Calculated properties

[r2SCAN] Ca2Pt2In3Sn (Cm, no. 8): EFG V_zz (Sn) = 11.8 ×10²¹ V/m², asymmetry parameter of the electric field gradient at Sn = 0.28
[r²SCAN+U] K2CoPt2O6 (C2/m, no. 12): m*_DOS (electrons) = 3.3 m_0, conduction band effective density of states N_c at room temperature = 1.5e+20 per cm³, separation between the lowest conduction band and the next one of the same spin = 0.48 eV, E_CBM(opposite spin) − E_CBM = 0.00 eV, hole mass = 9.0 m_0, hole DOS effective mass = 8.1 m_0